## a free-standing (100) film of 6 cation layers cut from monoclinic (P21/c) HfO2, with 1 × (3 O replaced by 2 N) on each face per 27 Å² cell
r2SCAN+rVV10 results
remark: not checked against measurements; the k-mesh can miss a band edge
IP (surface with the higher vacuum level): 5.58 eV
surface ionization potential on the side where the vacuum level lies lower: 5.47 eV
electron affinity referenced to the higher of the slab's two vacuum levels: 2.89 eV
electron affinity (EA) on the lower-vacuum-level side: 2.78 eV
theoretical E$_g$ (counting any surface states): 2.69 eV